DFT results

adsorbate-free W(110), surface W atom (bonded to 10 W, and to O and Mo of the adsorbate; level with the adsorbate-free surface's top heavy atom; one of 3 alike) beside the adsorbed product of the step MoO2Cl* → MoO2* + Cl* (earlier: MoO2Cl2 dissociates at its bond to Cl), surface coverage 0.88 nm⁻²
functional: PBEsol ΔSCF on r2SCAN+rVV10 geometries
remark: its lab check passed, but had no case like this; the product may have lower forms
W 4f7/2 BE (vs. EF, one-point calibration to experiment): 31.26 eV
tungsten 4f7/2 core-electron binding energy shift (ΔCEBE) from the same level in the substrate: -0.13 eV